r²SCAN run on LaAg2Al4Si [P4/nmm] finished: incompressibility = 91 GPa